- In2SbBr, nanosheet: HSE calculated minimum vertical band gap 1.871 eV
- Cs3KAg2Bi2 in Pm: HSE06@PBE calculated minimum vertical band gap 1.225 eV
- InGa2As3 in P3m1, +1.6% biaxial strain in the (10-10) plane, other dimensions held: PBE0 (remark: doubtful: the step to a band edge, which was taken from another method's bands, may not hold here) calculated minimum vertical band gap 0.999 eV
- CdPbSi2O7 in C2: PBE0 calculated minimum vertical band gap 3.527 eV